Computed values

Compound	Symmetry	Case	Method	Remark	Result
Nb3 S4 Se4 W1	-	isolated sheet, uniaxial strain εyy = +3%, y in-plane and ⊥ shortest lattice vector	DFT (r2SCAN)	-	electronic density of states near the Fermi level (within about 0.2 eV) 0.559 states/eV per atom
Cr3Si-type Mo₃Al	-	-	WC	-	electronic density of states near the Fermi level (within about 0.2 eV) 0.462 states/eV per atom
MgPbF6	P4/mmm	at 3 GPa	PW91	-	electronic density of states near the Fermi level (within about 0.2 eV) 0.312 states/eV per atom
orthorhombic zirconium aluminum nitride (Zr₃AlN)	Cmcm, #63	ε_biax = -1.5% in the (001) plane, all other strains zero	DFT-PBE	-	electronic density of states near the Fermi level (within about 0.2 eV) 0.613 states/eV per atom; energy relative to the unstrained structure 8.694 meV per atom; mean in-plane normal stress in the tension-positive convention -5.237 GPa
monoclinic titanium niobium vanadium silicide (TiNbVSi₆)	P2, #3	-	DFT (LDA)	-	electronic density of states near the Fermi level (within about 0.2 eV) 0.306 states/eV per atom
tetragonal thorium platinum silicide (ThPt₂Si₂)	P4/nmm, #129	ε_biax = -3% in the (001) plane, all other strains zero	DFT (r2SCAN)	-	electronic density of states near the Fermi level (within about 0.2 eV) 0.304 states/eV per atom; energy relative to the unstrained structure 42.63 meV per atom; mean in-plane normal stress in the tension-positive convention -13.67 GPa
hexagonal titanium arsenide	P6₃/mmc, #194	ε_biax = +2% in the (0001) plane, all other strains zero	DFT-PBE	-	electronic density of states near the Fermi level (within about 0.2 eV) 0.520 states/eV per atom; energy relative to the unstrained structure 10.16 meV per atom; mean in-plane normal stress in the tension-positive convention 4.703 GPa
hexagonal intermetallic Au₃Ag₃Ga₂	P6̄m2, #187	-	PW91	-	electronic density of states near the Fermi level (within about 0.2 eV) 0.358 states/eV per atom
cubic elemental silver	Fm3̄m, #225	uniaxial strain ∥ [110]: +3%	SCC-DFTB (tight binding)	-	electronic density of states near the Fermi level (within about 0.2 eV) 0.338 states/eV per atom; average band velocity magnitude at EF 11.64 10⁵ m/s; energy relative to the unstrained structure -1.800 meV per atom; uniaxial tensile stress (negative in compression) -0.044 GPa
rhombohedral Al1 In1 P1 Sb1	R3m, #160	-	DFT-PBEsol	-	electronic density of states near the Fermi level (within about 0.2 eV) 0.081 states/eV per atom
orthorhombic Al1 In3 N2 Sb2	Cmm2, #35	-	SCAN	-	electronic density of states near the Fermi level (within about 0.2 eV) 0.254 states/eV per atom
orthorhombic ordered Sn₀.₄Ge₀.₂Si₀.₄	Imm2, #44	-	BLYP	-	electronic density of states near the Fermi level (within about 0.2 eV) 0.060 states/eV per atom
TaGe	F-43m	-	revPBE	-	electronic density of states near the Fermi level (within about 0.2 eV) 0.862 states/eV per atom; average band velocity magnitude at EF 3.611 10⁵ m/s
tetragonal zirconium niobium oxide (ZrNbO₄)	P4̄m2, #115	under biaxial strain of -1.5% in the (001) plane	DFT (r2SCAN)	doubtful: the average over energy may be far from the value at the Fermi level itself, and can even change the other way	electronic density of states near the Fermi level (within about 0.2 eV) 0.653 states/eV per atom
monoclinic intermetallic Ni₂Cu₃	C2/m, #12	under biaxial strain of -4.5% in the (001) plane	DFT (r2SCAN)	doubtful: the average over energy may be far from the value at the Fermi level itself, and can even change the other way	electronic density of states near the Fermi level (within about 0.2 eV) 0.701 states/eV per atom
tetragonal ruthenium cobalt silicide (RuCoSi₂)	P4/mmm, #123	at 3 GPa	DFT (LDA)	-	electronic density of states near the Fermi level (within about 0.2 eV) 0.455 states/eV per atom
orthorhombic cobalt gold silicide (CoAuSi₂)	Pmn2₁, #31	-	DFT (LDA)	-	electronic density of states near the Fermi level (within about 0.2 eV) 0.349 states/eV per atom
orthorhombic intermetallic LuYZrTa	Pmm2, #25	-	DFT (r2SCAN)	-	electronic density of states near the Fermi level (within about 0.2 eV) 0.962 states/eV per atom; average band velocity magnitude at EF 2.617 10⁵ m/s
hexagonal lanthanum scandium silicide (La₂Sc₂Si₃)	P6̄m2, #187	using the La₂Y₂Si₃ cell parameters	DFT (LDA)	-	electronic density of states near the Fermi level (within about 0.2 eV) 1.064 states/eV per atom
Sc3TiN4	Pm-3m	+2% uniaxial strain along [111]	DFT (r2SCAN)	doubtful	electronic density of states near the Fermi level (within about 0.2 eV) 0.165 states/eV per atom
hexagonal intermetallic ScAuGa	P6₃mc, #186	under biaxial strain of +0.8% in the (0001) plane	LAK	-	electronic density of states near the Fermi level (within about 0.2 eV) 0.580 states/eV per atom
rhombohedral Sc2 Se1 Te2	R3̄m, #166	-	DFT (LDA)	-	electronic density of states near the Fermi level (within about 0.2 eV) 0.132 states/eV per atom; G_VRH 27.75 GPa; polycrystalline Young's modulus (Hill) 67.79 GPa; elastic stiffness c11 91.69 GPa; elastic stiffness c12 20.25 GPa; elastic stiffness c13 19.77 GPa
tetragonal sodium arsenide (NaAs)	P4/mmm, #123	-	LDA+SOC	doubtful	electronic density of states near the Fermi level (within about 0.2 eV) 0.295 states/eV per atom
TlBiO3	Pm-3m	-	DFT (r2SCAN)	-	electronic density of states near the Fermi level (within about 0.2 eV) 0.398 states/eV per atom; G_VRH 63.88 GPa; polycrystalline Young's modulus (Hill) 162.7 GPa; elastic stiffness c11 233.4 GPa; elastic stiffness c12 62.48 GPa; elastic stiffness c44 52.50 GPa
orthorhombic titanium niobium tantalum silicide (Ti₂NbTaSi₄)	Pmmm, #47	under biaxial strain of +0.8% in the (010) plane	DFT-PBE	doubtful: the k-mesh, or the interpolation on it, may be too coarse	electronic density of states near the Fermi level (within about 0.2 eV) 0.542 states/eV per atom
tetragonal intermetallic Ru₂PtAgAl	I4mm, #107	-	MS2	-	electronic density of states near the Fermi level (within about 0.2 eV) 1.058 states/eV per atom
AlTaSe2Te2	-	sheet, -1.5% uniaxial strain along a shortest lattice vector	DFT-PBE	-	electronic density of states near the Fermi level (within about 0.2 eV) 0.229 states/eV per atom; uniaxial membrane stress (negative in compression) -0.643 N/m
trigonal As1 In3 N1 P1	P3m1, #156	-	DFT-PBEsol	-	electronic density of states near the Fermi level (within about 0.2 eV) 0.124 states/eV per atom
rhombohedral hafnium aluminum carbide (Hf₅Al₂C₃)	R3̄m, #166	-	DFT-PBE	-	electronic density of states near the Fermi level (within about 0.2 eV) 0.256 states/eV per atom
trigonal In2 N1 Sb1	P3m1, #156	-	DFT-PBEsol	-	electronic density of states near the Fermi level (within about 0.2 eV) 0.408 states/eV per atom; average band velocity magnitude at EF 4.452 10⁵ m/s
NbSSe	P-6m2	-	DFT (r2SCAN)	-	electronic density of states near the Fermi level (within about 0.2 eV) 0.870 states/eV per atom
orthorhombic intermetallic CoCu₃	Cmmm, #65	under biaxial strain of +1.5% in the (001) plane	DFT-PBE	doubtful: the average over energy may be far from the value at the Fermi level itself, and can even change the other way	electronic density of states near the Fermi level (within about 0.2 eV) 0.683 states/eV per atom; spin polarization ratio near the Fermi energy -48.86 %